Simulation summary

Q: What does HSE06 on r2SCAN geometries give for an O atom (of a hydroxyl; neighbours Zn at 2.07 Å (which has 4 O), In at 2.18 Å (6 O), In at 2.38 Å (5 O); H at 0.972 Å; 0.97 Å from the defect) at interstitial H (charge -1; as a hydroxyl; nearest metals Zn at 2.5 Å, In at 2.5 Å, Zn at 2.5 Å, Zn at 2.6 Å and In at 2.7 Å) in amorphous In-Ga-Zn oxide (In:Ga:Zn = 2:1:3) (remark: such values missed their lab check; a learned potential made the glass; it may ionize in a larger cell; metals trap two of the electrons, and in HSE06 such forms are almost never as stable as charge +1)?
A: The oxygen-17 quadrupolar coupling C_Q is -6.00 MHz and the η (EFG) is 0.29.

Q: What does r2SCAN meta-GGA give for an O atom (bonded to 1 Ga and 3 Zn; 3.72 Å from the defect) at interstitial H (charge -1; as a hydroxyl; nearest metals Zn at 2.5 Å, Ga at 2.5 Å, Zn at 2.6 Å, Zn at 2.7 Å and Zn at 3.0 Å) in Ga-Zn-O in the amorphous phase (Ga:Zn at. ratio 1:2) (remark: such values missed their lab check; a learned potential made the glass; metals trap two of the electrons, and in HSE06 such forms are almost never as stable as charge +1; includes a lasting rearrangement of the glass)?
A: The oxygen-17 quadrupolar coupling C_Q is 2.03 MHz and the η (EFG) is 0.60.

Task: estimate the r2SCAN meta-GGA result for an O atom (bonded to 2 In and 2 Ga; 2.56 Å from the defect) at an O vacancy holding one H (charge -1; as H on metal; the missing O was bonded to 3 In and 1 Ga; nearest metals In at 1.9 Å, In at 2.0 Å, Ga at 2.1 Å, In at 2.7 Å and Ga at 3.7 Å) in In-Ga-O in the amorphous phase (In:Ga at. ratio 3:1) (remark: such values missed their lab check; a learned potential made the glass; it may ionize in a larger cell; metals trap two of the electrons, and in HSE06 such forms are almost never as stable as charge +1).
Answer: oxygen-17 quadrupolar coupling C_Q 1.96 MHz and η (EFG) 0.76

Task: estimate the HSE06 on r2SCAN geometries result for an O atom (neighbours Zn at 1.94 Å (which has 4 O), Zn at 2.03 Å (5 O), In at 2.11 Å (5 O), Zn at 2.11 Å (3 O); 2.76 Å from the defect) at interstitial H (charge -1; as H on metal; nearest metals Zn at 1.6 Å, Zn at 1.9 Å, In at 2.2 Å, Zn at 3.0 Å and In at 3.4 Å) in amorphous In-Zn oxide (In:Zn = 1:2) (remark: such values missed their lab check; a learned potential made the glass; usually not the lowest form at this charge; the sign means little, as η is near 1).
Answer: oxygen-17 quadrupolar coupling C_Q -2.88 MHz and η (EFG) 0.89

Task: estimate the LAK on r2SCAN geometries result for an O atom (bonded to 1 In and 2 Ga; 2.65 Å from the defect) at interstitial H (charge +1; as a hydroxyl; nearest metals Zn at 2.3 Å, Zn at 2.5 Å, Ga at 2.7 Å, Ga at 3.0 Å and In at 3.0 Å) in a-InGaZnO$_{4}$ (cooling rate 270 K/ps) (remark: such values missed their lab check; a learned potential made the glass).
Answer: oxygen-17 quadrupolar coupling C_Q 4.02 MHz

Task: estimate the LAK on r2SCAN geometries result for an O atom (bonded to 1 In and 3 Zn; 3.49 Å from the defect) at an O vacancy (charge +2; the missing O was bonded to 1 In and 3 Zn; nearest metals Zn at 2.4 Å, In at 2.4 Å, Zn at 2.5 Å, Zn at 2.7 Å and Zn at 2.9 Å) in amorphous In-Zn oxide (In:Zn = 1:3) (remark: such values missed their lab check; a learned potential made the glass).
Answer: oxygen-17 quadrupolar coupling C_Q 4.05 MHz

Task: estimate the HSE06 on r2SCAN geometries result for an O atom (bonded to 1 In and 2 Ga; 2.49 Å from the defect) at an O vacancy holding one H (charge -1; as H on metal; the missing O was bonded to 1 In and 2 Ga; nearest metals Ga at 1.4 Å, Ga at 1.6 Å, In at 2.4 Å, Ga at 2.8 Å and Ga at 3.4 Å) in amorphous In-Ga oxide (In:Ga = 1:5) (remark: such values missed their lab check; a learned potential made the glass; metals trap two of the electrons, and in HSE06 such forms are almost never as stable as charge +1).
Answer: oxygen-17 quadrupolar coupling C_Q -5.30 MHz

Task: estimate the LAK on r2SCAN geometries result for an O atom (bonded to 3 In and 1 Zn; 3.53 Å from the defect) at interstitial H (charge -1; as a hydroxyl; nearest metals Ga at 2.3 Å, In at 2.6 Å, In at 2.8 Å, In at 2.8 Å and Ga at 3.0 Å) in amorphous mixed oxide of indium, gallium and zinc in the atomic proportions 3:1:2 (remark: such values missed their lab check; a learned potential made the glass; it may ionize in a larger cell; metals trap two of the electrons, and in HSE06 such forms are almost never as stable as charge +1).
Answer: oxygen-17 quadrupolar coupling C_Q -1.37 MHz

Task: estimate the HSE06 on r2SCAN geometries result for an O atom (bonded to 1 In and 2 Ga; 2.72 Å from the defect) at an O vacancy with one H 2.0 Å away (charge -1; as H on metal; the missing O was bonded to 1 In and 2 Ga; the metals nearest to the vacant site are In at 1.5 Å, Ga at 2.0 Å, Ga at 2.6 Å, Zn at 3.3 Å and Ga at 3.4 Å) in amorphous In-Ga-Zn oxide (In:Ga:Zn = 2:3:1) (remark: such values missed their lab check; a learned potential made the glass; it may ionize in a larger cell; metals trap two of the electrons, and in HSE06 such forms are almost never as stable as charge +1).
Answer: oxygen-17 quadrupolar coupling C_Q 4.84 MHz

Task: estimate the HSE06 on r2SCAN geometries result for an O atom (bonded to 3 Ga at 1.79 to 1.95 Å) in amorphous mixed oxide of indium, gallium and zinc in the atomic proportions 1:4:1 (quenched structure 4, no defects) (remark: such values missed their lab check; a learned potential made the glass).
Answer: oxygen-17 quadrupolar coupling C_Q 5.33 MHz

Task: estimate the r2SCAN meta-GGA result for an O atom (bonded to 3 In and 1 Zn; 2.99 Å from the defect) at an O vacancy holding two H (charge 0; as two H on metals; the missing O was bonded to 2 In and 2 Zn; nearest metals Zn at 2.0 Å, In at 2.1 Å, Zn at 2.5 Å, In at 2.7 Å and In at 3.4 Å) in In-Zn-O in the amorphous phase (In:Zn at. ratio 1:1) (remark: such values missed their lab check; a learned potential made the glass; the structure isn't a minimum in HSE06).
Answer: oxygen-17 quadrupolar coupling C_Q 3.55 MHz and η (EFG) 0.76

Q: What does LAK on r2SCAN geometries give for an O atom (bonded to 4 In; 2.94 Å from the defect) at an O vacancy holding one H (charge +1; as H on metal; the missing O was bonded to 4 In; nearest metals In at 2.0 Å, In at 2.2 Å, In at 2.3 Å, In at 2.6 Å and In at 3.6 Å) in In-Ga-O in the amorphous phase (In:Ga at. ratio 2:1) (remark: such values missed their lab check; a learned potential made the glass)?
A: The oxygen-17 quadrupolar coupling C_Q is -1.78 MHz.

Q: What does HSE06 on r2SCAN geometries give for an O atom (bonded to 4 In; 3.75 Å from the defect) at an O vacancy (charge +2; the missing O was bonded to 1 In and 3 Zn; nearest metals Zn at 1.9 Å, Zn at 2.4 Å, Zn at 2.4 Å, In at 2.6 Å and Zn at 3.1 Å) in amorphous mixed oxide of indium, gallium and zinc in the atomic proportions 2:1:2 (remark: such values missed their lab check; a learned potential made the glass)?
A: The oxygen-17 quadrupolar coupling C_Q is 4.24 MHz.

Task: estimate the r2SCAN meta-GGA result for an O atom (bonded to 3 In and 1 Ga; 3.81 Å from the defect) at an O vacancy holding two H (charge 0; as two H on metals; the missing O was bonded to 2 In and 1 Ga; nearest metals Ga at 2.0 Å, In at 2.0 Å, In at 2.2 Å, Ga at 3.2 Å and Ga at 3.4 Å) in amorphous mixed oxide of indium, gallium and zinc in the atomic proportions 3:2:1 (remark: such values missed their lab check; a learned potential made the glass).
Answer: oxygen-17 quadrupolar coupling C_Q -2.02 MHz and η (EFG) 0.75

Q: What does HSE06 on r2SCAN geometries give for an O atom (bonded to 2 In and 2 Ga at 1.84 to 2.29 Å) in amorphous In-Ga oxide (In:Ga = 1:2) (defect-free, quenched sample 3) (remark: such values missed their lab check; a learned potential made the glass)?
A: The oxygen-17 quadrupolar coupling C_Q is -3.63 MHz.

Task: estimate the HSE06 on r2SCAN geometries result for an O atom (bonded to 1 In and 2 Ga; 3.83 Å from the defect) at interstitial H (charge -1; as a hydroxyl; nearest metals Ga at 2.5 Å, In at 2.7 Å, In at 3.0 Å, Ga at 3.1 Å and Zn at 3.1 Å) in amorphous mixed oxide of indium, gallium and zinc in the atomic proportions 1:2:1 (remark: such values missed their lab check; a learned potential made the glass; it may ionize in a larger cell; metals trap two of the electrons, and in HSE06 such forms are almost never as stable as charge +1).
Answer: oxygen-17 quadrupolar coupling C_Q 5.43 MHz

Q: What does HSE06 on r2SCAN geometries give for an O atom (bonded to 3 Ga; 2.99 Å from the defect) at an O vacancy (charge 0; the missing O was bonded to 2 Ga and 1 Zn; nearest metals Zn at 1.3 Å, Ga at 1.6 Å, Ga at 2.8 Å, Ga at 3.2 Å and Ga at 3.5 Å) in amorphous Ga-Zn oxide (Ga:Zn = 2:1) (remark: such values missed their lab check; a learned potential made the glass; includes a lasting rearrangement of the glass)?
A: The oxygen-17 quadrupolar coupling C_Q is 5.40 MHz.

Q: What does r2SCAN meta-GGA give for an O atom (bonded to 2 In and 1 Zn; 2.78 Å from the defect) at an O vacancy holding two H (charge 0; as two H on metals; the missing O was bonded to 2 Ga and 1 Zn; nearest metals Ga at 1.6 Å, Ga at 2.1 Å, Zn at 2.1 Å, Ga at 3.2 Å and In at 3.5 Å) in amorphous mixed oxide of indium, gallium and zinc in the atomic proportions 10:1:1 (remark: such values missed their lab check; a learned potential made the glass; includes a lasting rearrangement of the glass)?
A: The oxygen-17 quadrupolar coupling C_Q is 2.59 MHz and the η (EFG) is 0.64.

Q: What does LAK on r2SCAN geometries give for an O atom (bonded to 3 In and 1 Zn; 2.85 Å from the defect) at an O vacancy (charge 0; the missing O was bonded to 3 In; nearest metals In at 1.6 Å, In at 2.0 Å, In at 2.1 Å, Zn at 3.6 Å and Zn at 3.6 Å) in amorphous In-Zn oxide (In:Zn = 2:1) (remark: such values missed their lab check; a learned potential made the glass)?
A: The oxygen-17 quadrupolar coupling C_Q is -2.74 MHz.

Q: What does HSE06 on r2SCAN geometries give for an O atom (bonded to 2 In, 1 Ga and 1 Zn at 1.94 to 2.24 Å) in amorphous mixed oxide of indium, gallium and zinc in the atomic proportions 1:3:2 (quenched structure 8, no defects) (remark: such values missed their lab check; a learned potential made the glass)?
A: The oxygen-17 quadrupolar coupling C_Q is -2.87 MHz.

Task: estimate the LAK on r2SCAN geometries result for an O atom (bonded to 1 Ga and 2 Zn; 3.66 Å from the defect) at interstitial H (charge -1; as a hydroxyl; nearest metals Zn at 2.5 Å, Ga at 2.5 Å, Zn at 2.6 Å, Ga at 2.7 Å and Zn at 2.8 Å) in amorphous In-Ga-Zn oxide (In:Ga:Zn = 1:1:2) (remark: such values missed their lab check; a learned potential made the glass; metals trap two of the electrons, and in HSE06 such forms are almost never as stable as charge +1; includes a lasting rearrangement of the glass).
Answer: oxygen-17 quadrupolar coupling C_Q 4.27 MHz

Q: What does HSE06 on r2SCAN geometries give for an O atom (bonded to 2 Ga and 1 Zn; 3.93 Å from the defect) at interstitial H (charge +1; as a hydroxyl; nearest metals Ga at 2.4 Å, Zn at 2.5 Å, Ga at 2.6 Å, Zn at 3.1 Å and Zn at 3.1 Å) in Ga-Zn-O in the amorphous phase (Ga:Zn at. ratio 1:1) (remark: such values missed their lab check; a learned potential made the glass; includes a lasting rearrangement of the glass)?
A: The oxygen-17 quadrupolar coupling C_Q is 5.47 MHz.

Q: What does LAK on r2SCAN geometries give for an O atom (bonded to 4 Zn; 3.54 Å from the defect) (the higher in coupling of 2 such) at interstitial H (charge +1; as a hydroxyl; nearest metals Zn at 2.3 Å, Zn at 2.3 Å, Zn at 2.6 Å, Zn at 2.6 Å and Zn at 2.7 Å) in In-Zn-O in the amorphous phase (In:Zn at. ratio 1:5) (remark: such values missed their lab check; a learned potential made the glass)?
A: The oxygen-17 quadrupolar coupling C_Q is 2.59 MHz.

Task: estimate the HSE06 on r2SCAN geometries result for an O atom (bonded to 3 In and 1 Zn; 2.89 Å from the defect) at an O vacancy holding two H (charge +2; as one H on metal and a hydroxyl; the missing O was bonded to 2 In and 1 Ga; nearest metals Ga at 1.7 Å, In at 2.3 Å, In at 2.9 Å, In at 3.3 Å and Zn at 3.4 Å) in amorphous mixed oxide of indium, gallium and zinc in the atomic proportions 3:1:1 (remark: such values missed their lab check; a learned potential made the glass; includes a lasting rearrangement of the glass).
Answer: oxygen-17 quadrupolar coupling C_Q 3.46 MHz